Calculated properties

Formula & Space group & System & Theory & Donor energy level below the bottom of the conduction band [eV] & E$_A$ − E$_V$ [eV] & Deepest defect level measured from the nearest band edge [eV] & ΔE$_{form}$(H_i, q = +1) at the VBM [eV] \\
\hline
LiBe$_2$InTe$_4$ & I$\bar{4}$ & interstitial hydrogen atom (H$_{i}$) & r2SCAN+rVV10, against HSE06's band edges & 1.02 & 1.01 & 1.01 & 1.03 \\